Within r2SCAN, at 0 K, by one route, Li6Mg2Ta5Sb5O30 (P1) is found to have a spontaneous polarization of 34.5 μC/cm2.
Within r2SCAN, at 0 K, by one route, K3Bi3Ti4V2O18 (P2) is found to have a spontaneous polarization of 125.3 μC/cm2.
Bi8Fe5Cr3O24 (P1) was studied in r2SCAN+U, at 0 K, by one route, where its spontaneous polarization equals 94.7 μC/cm2.
Within r2SCAN+rVV10, at 0 K, by one route, RbLi2I2Br (Imm2) is found to have a spontaneous polarization of 23.4 μC/cm2.
lithium niobate-type MgTiO3 was studied in r2SCAN, at 0 K, by one route, where its spontaneous polarization equals 108.5 μC/cm2.